MnGa (space group P2_13)
functional: AM05
total magnetic moment per atom: 1.0 μ_B/atom

AgCo4Sn (space group F-43m)
functional: r²SCAN
total magnetic moment per atom: 1.3 μ_B/atom